rubidium lead iodide (RbPbI3) (I4/mcm, no. 140), cell parameters taken from CsPbI3 by LDA -> lowest Γ-point phonon frequency excluding acoustic modes (imaginary reported as negative) -25.88 1/cm